Simulation summary

Compound	Case	Functional	Remark	Result
interfacial Nb at coincident Ru(0001)/3C-SiC(111) (Si-terminated)	substitutional solute on the Ru sublattice at 1.2 Å from the interfacial plane, 0.76 nm² per solute, 4:3 supercell matching, rotation 30°, in-plane strain in SiC of 1.4% and 1.4%	r²SCAN	not checked against measurements; an idealized interface, with no sites tried inside the SiC	E_seg relative to a substitutional site in bulk Ru (negative if bound) 0.32 eV
Zr at the [1-100](11-21) STGB in hcp Ru (tilt axis [1-100], boundary plane (11-21))	1 solute atom per 0.84 nm²	PBEsol	the same calculation in r2SCAN missed its lab check	solute binding energy at the most stable site relative to a substitutional site in bulk Ru, negative if bound -0.56 eV
Cl at the coincidence-site-lattice interface Ru(0001)/β-Si₃N₄(0001)	area per solute 1.58 nm², supercell with 25:3 surface cells, rotation angle 30°, in-plane strains in Si₃N₄ of 2.6% and 2.6%	r²SCAN	not checked against measurements; an idealized interface, with no sites tried inside the Si3N4	solute binding energy at the most stable site relative to a substitutional site in bulk Ru, negative if bound -3.33 eV